rev-vdW-DF2 predicts that the band of the rock of CH3 bonded to N (mixed with the rock of CH3 bonded to C; the 3rd highest in wavenumber of 3 such; 2 modes per cell) at the reacting site after the step Hf(NEtMe)4 → Hf(NEtMe)3* + NEtMe* on clean β-Si3N4(0001) slab (1.5 nm² cell) (remark: not checked against measurements; the product may have lower forms) has a surface-normal component of the infrared intensity per cell of 1.0 km/mol.
rev-vdW-DF2 predicts that the band of the bend of OH bonded to Si (mixed with the Si-O stretch of OH bonded to Si; one mode per cell) at the reacting site before the step O-HfCl3* + H2Se → O-HfCl2(SeH)* + HCl (earlier: HfCl4 binds at O-H and loses Cl as HCl) on α-cristobalite SiO2(101) surface with 4.9 single silanol groups per nm² (1.6 nm² cell) (remark: not checked against measurements) has a surface-normal component of the infrared intensity per cell of 53 km/mol.
rev-vdW-DF2 predicts that the band of the symmetric Ge-H stretch of GeH3 bonded to Ge (one mode per cell) at the reacting site after the step Ge2H6(g) → Ge2H5* + H* (at the two atoms of one dimer (bare Ge and bare Ge)) on otherwise hydrogen-saturated 2×1 silicon (001) surface (2.4 nm² cell) (remark: not checked against measurements; the product may have lower forms) has a surface-normal component of the infrared intensity per cell of 5.3 km/mol.
rev-vdW-DF2 predicts that the band of the twist of SiH2 bonded to N and O (one mode per cell) at the reacting site before the step O-H* + O-SiH2(NEt2)* → (O)2SiH2* + HNEt2 (earlier: SiH2(NEt2)2 binds at O-H and loses NEt2 as HNEt2) on amorphous InGaZnO4 with a surface OH density of 6.9 nm⁻² (1.2 nm² cell) (remark: not checked against measurements; one small patch, and a learned potential made the glass) has a surface-normal component of the infrared intensity per cell of 0.9 km/mol.
DFT-PBEsol predicts that the band of the N-H stretch of NH bonded to two Hf and Mo (one mode per cell) at the reacting site after the step N-H* + MoO2Cl2 → N-MoO2Cl* + HCl on aminated monoclinic HfO2(001) with 3.8 bridging NH2 and 3.8 bridging OH per square nanometre (1.1 nm² cell) (remark: not checked against measurements; the product may have lower forms) has a surface-normal component of the infrared intensity per cell of 1.1 km/mol.
rev-vdW-DF2 gives the band of the wag of CH2 bonded to C and N (mixed with the umbrella of CH3 bonded to C; one mode per cell) at the reacting site after the step Ge-H* + Hf(NEtMe)4 → Ge-NEtMe* + HfH(NEtMe)3 on H–Ge(100)(2×1) with one Ge–H bond per dimer atom (1.3 nm² cell) (remark: not checked against measurements; the product may have lower forms) a surface-normal component of the infrared intensity per cell of 3.6 km/mol.
r2SCAN+rVV10 gives the band of the C-H stretch of CH bonded to two C and two Ru (one mode per cell) at the reacting site after the step RuCp2 → Ru(C5H5)* + C5H5* on clean Ru(0001) (1.0 nm² cell) (remark: not checked against measurements; the product may have lower forms) a surface-normal component of the infrared intensity per cell of 0.0 km/mol.
r2SCAN+rVV10 predicts that the band of the up-and-down vibration of H bonded to three Mo (mixed with the in-plane vibration of H bonded to three Mo; one mode per cell) at the reacting site before the step Et* + H* → C2H6 (earlier: C2H6 dissociates at a bond to H) on clean Mo(110) (1.1 nm² cell) (remark: not checked against measurements) has a surface-normal component of the infrared intensity per cell of 0.3 km/mol.